Computed values

| Compound | System | Functional | Remark | Result |
|---|---|---|---|---|
| low quartz (silicon dioxide) | vacancy-H pair (V$_{\mathrm{Si}}$–H$_{\mathrm{i}}$), charge -2, spin 1/2, about C1 symmetry, nucleus: O with 1 H at 1.40 Å and 1 Si at 1.55 Å, 2.77 Å from the atom with the most spin | hybrid DFT (HSE06) | - | isotropic ¹⁷O hyperfine constant A$_{iso}$ -6.08 MHz; b(¹⁷O) in A∥ = a + 2b -3.26 MHz; ¹⁷O quadrupolar coupling constant C$_{Q}$ -2.85 MHz; η$_{EFG}$ 0.60; local spin population from Voronoi analysis 0.017 electrons; spin-up minus spin-down s occupation in the atom's PAW sphere 0.001 electrons |
| reaction NClBr$_{2}$(g) + e⁻ → NBr$_{2}$⁻(g, weakly bound fragment complex) + Cl(g) | - | PBE0-D3(BJ)//ωB97X-D3(BJ) | not checked against measurements | E$_{th}$ (thermochemical, 0 K) -0.76 eV |
| Si substituting for Co at the coincidence interface of B20 CoSi(001) with Ru(0001) | substituting on the most compressed Co site, one antisite atom per 0.96 nm², matched at 5:15 surface cells, rotated by 11.6°, Ru strained by 2.5% and -1.4% | DFT (r2SCAN) | not checked against measurements; an idealized interface, with no sites tried inside the Ru; the host has moments that may be an artifact; the interface was relaxed in a higher electronic state | energy change on moving the solute from a substitutional site in bulk CoSi to the segregation site -0.79 eV |
| diamond (carbon) | substitutional In atom, charge state -1 | HSE06 (partly with r²SCAN force constants) + T-matrix | not checked against measurements; from a small supercell, whose images affect the defect strongly | resonance frequency for phonon scattering 6.2 THz |
| reaction H2* → 2 H* on Ir(111) precovered with 1.2 (MeCp) per nm² | surface cell area 1.61 nm² | harmonic transition-state theory on rev-vdW-DF2 | this method missed its lab check on clean surfaces' barriers; a stray imaginary mode, so a lower structure may lie near; the saddle is mainly another motion than the bond's breaking | log10 of the rate constant of the forward reaction in s⁻¹ at 200 °C 11.1; log10 of the rate constant of the forward reaction in s⁻¹ at 300 °C 11.3; log10 of the rate constant of the forward reaction in s⁻¹ at 400 °C 11.5; log₁₀(k_−1/s⁻¹), reverse step, per site with θ = 1 for each reacting adsorbate, T = 300 °C 7.1; log10 of the reactive uptake coefficient at 300 °C, excluding site blocking by the layer -0.8 |
| gaseous TaF5(NH3) | name: amminepentafluorotantalum | ωB97M-V//ωB97X-D3(BJ) | - | energy change on geometry relaxation after vertical ionization of the neutral (cation breaks into loosely associated fragments) -2.62 eV |
| Cl adatom on Ru(0001) already carrying 23.6 B atoms/nm² | surface cell area 1.02 nm² | rev-vdW-DF2 | the surface itself rearranges; the layer has a lower arrangement that the search missed; the search may have missed a lower arrangement of the layer | total net Bader charge summed over the adsorbate atoms -0.67 e; adsorption-induced work function shift Δφ 0.37 eV; harmonic ν$_{max}$ of the adsorbate 380 cm⁻¹ |
| V_O + N near the interface of a-Al$_{2}$O$_{3}$ on a-InGaZnO$_{4}$ | at a depth of 1.6 Å in amorphous InGaZnO$_{4}$ from interface 2 | hybrid DFT (HSE06) | one site in one model; this method missed its lab check | a$_{iso}$ (14N, atom with the most spin, q = +2) 40.8 MHz |
| Si–N bond cleavage by aqueous OH⁻ in the silicon nitride cluster model Si(NHSiH$_{3}$)$_{2}$(NH$_{2}$)-NHSiH$_{3}$ | 3 added explicit waters, c(etchant) = 1 mol/L, along the associative path | ωB97M-V/C-PCM//B3LYP-D4 | this method missed its lab check; in ωB97M-V/SMD it lies below a neighboring minimum, so is no barrier from that side | ΔG(TS3, Si–N cleavage) vs. separated reactants at 25 °C 52.4 kJ mol⁻¹ |
| splitting of surface-bound SiH into hydrogen and silicon adatoms on the (110) face of molybdenum precovered with 10.7 fluorine atoms per square nanometer | surface cell area 1.12 nm² | rev-vdW-DF2 | the layer has a lower arrangement that the search missed; the layer rearranges into a higher form than its reference, and a lower one may exist; the saddle is mainly another motion than the bond's breaking | length of the breaking Si-H bond in the transition state 1.76 Å; transition-state imaginary-mode wavenumber with immobile slab atoms, sign dropped 182 cm⁻¹; net Bader charge of the adsorbate at the transition state -0.32 e; ZPE difference between transition state and initial state -0.06 eV |
| cubic indium(III) oxide | N-H pair (N$_{\mathrm{O}}$–H$_{\mathrm{i}}$), charge +1, spin 1/2, about C1 symmetry, nucleus: In with 4 O at 2.07 to 2.23 Å and 1 N at 2.15 Å, 2.15 Å from the atom with the most spin | hybrid DFT (HSE06) | this charge is never the stable one; the isotropic part lacks core polarization | smallest-magnitude principal component of the indium-115 hyperfine interaction -199 MHz; A(¹¹⁵In) principal value (second largest in magnitude) -201 MHz; largest-magnitude principal component of the indium-115 hyperfine interaction -211 MHz |
| S substituting for Al at the coincidence interface of Al3Sc(111) with Ti-terminated TiN(111) | one solute atom per 0.87 nm², matched at 1:4 surface cells, rotated by 0°, TiN strained by -3.4% and -3.4% | RPBE | the same calculation in r2SCAN missed its lab check; an idealized interface, with no sites tried inside the TiN; the conductor would break within itself first | Rice-Wang change in cleavage work per impurity atom (negative when embrittling), impurity left on the TiN side of the cleaved interface -2.16 eV |